Calculated properties

Zr5NiPt2 [P-4m2] was studied in SCAN, where its density of states within about 0.4 eV of the Fermi level equals 0.795 states/eV per atom.